Simulation summary

Tl2Cu2HfS4 [C2/m]
functional: HSE
theoretical band gap: 1.20 eV

La2CoSi [R3m], (11-20) surface, 6.1 Å film
functional: HISS
theoretical band gap: 0.00 eV

TiPdNi4 [F-43m], neutral palladium-on-titanium antisite defect, 24-atom supercell, referenced to the pure elements
functional: r2SCAN+rVV10
formation energy: 2.51 eV

Sc2Cu2Al2InSn [Cmmm]
functional: r²SCAN
theoretical band gap: 0.00 eV

Ba2CaSnTe4 [P2/m], neutral Ca vacancy, 32-atom cell, from the pure elements
functional: GGA-PBEsol
formation energy: 5.41 eV

Zr2Sn2S5Se3 [P3m1], phosphorus replacing sulfur (site 4 of 5), 1 out of 20
functional: DFT-LDA
remark: doubtful: it includes the strain energy of another functional's geometry
substitution energy: 2.70 eV

LaPbSbO6 (11-20) [P312], 5.5 Å thick film
functional: WC
remark: doubtful: it includes the strain energy of another functional's geometry
surface energy: 0.96 J/m²

AmCl3 (0001) [P6_3/m], 4.1 Å thick film
functional: PBEsol+U
net magnetic moment: 1.50 μB per atom

Cs2PdH2 [Pnnm], Pt substituting for Pd, 1 in 6
functional: HSE
remark: doubtful: it includes the strain energy of another functional's geometry
substitution energy: -0.28 eV

tetragonal CsO2 (0 0 1) [I4/mmm], 14.3 Å thick film
functional: CHGNet 0.3.0 (machine-learned potential)
surface energy: 0.10 J/m²

CaZnO2 [Pnma]
functional: HSE
lattice constant a: 5.604 Å
lattice constant b: 3.189 Å
lattice constant c: 10.74 Å
density: 4.757 g/cm³
mean distance to the nearest neighbour: 2.068 Å
shortest distance between two atoms: 1.949 Å

FeRh2Al8, (001) film, about 11 Å thick (on the ordered crystal's own axes), with Ga for the outermost Al
functional: r²SCAN
net magnetic moment: 0.09 μB per atom

TiTaCo2Al4 [Pmm2], molybdenum replacing tantalum, 1 out of 4
functional: r²SCAN
substitution energy: -0.19 eV

Sr2CaWN4 [Pmn2_1], tantalum replacing tungsten, 1 out of 4
functional: HSE
theoretical widest gap near the Fermi level: 2.197 eV
theoretical gap between filled and empty levels: 0.854 eV
net spin moment of the cell: 1 μB
largest spin moment on one atom: 0.490 μB

rhombohedral Sb [R-3m], Li substituting for Sb, 1 in 32
functional: vdW-DF-C09
density of states within about 0.4 eV of the Fermi level: 0.264 states/eV per atom

Ba6O5F (0 1 0) [C2/m], 5.8 Å thick film
functional: r²SCAN
density of states within about 0.2 eV of the Fermi level: 0.349 states/eV per atom

La2Rh2Bi [P4/mbm]
functional: PET-OMAD-S (machine-learned potential)
lowest optical phonon at the zone centre (negative if imaginary): 31.66 cm⁻¹

CaCr2HfO6 [R3], neutral vacancy on the calcium sublattice, 40 atoms per supercell
functional: HSE
theoretical widest gap near the Fermi level: 2.704 eV
theoretical gap between filled and empty levels: 0.238 eV
net spin moment of the cell: 2 μB
largest spin moment on one atom: 2.603 μB

MgTi2Nb [P4/mmm], V substituting for Ti, 1 in 16
functional: HSE
density of states within about 0.4 eV of the Fermi level: 0.914 states/eV per atom

BaTiV2O8 [P-3m1], sulfur replacing oxygen (1-fold site), 1 out of 24
functional: r²SCAN
substitution energy: 2.13 eV

Hf2Pt2GaBi [I-42d]
functional: HSE12
theoretical band gap: 1.24 eV

lithium niobate-type MgTiO3 (11-20), 10.1 Å thick film
functional: LDA+U
ionization potential: 7.03 eV

TlCu2InCl6 [R-3], aluminum replacing indium, 1 out of 4
functional: r²SCAN
theoretical widest gap near the Fermi level: 1.607 eV
theoretical gap between filled and empty levels: 1.607 eV

PtPdNi3 [C2/m], neutral vacancy on the nickel sublattice (next to 7 Ni, 2 Pd and 3 Pt), 30-atom supercell, referenced to the pure elements
functional: r2SCAN+rVV10
remark: doubtful: it includes the strain energy of another functional's geometry
formation energy: 1.55 eV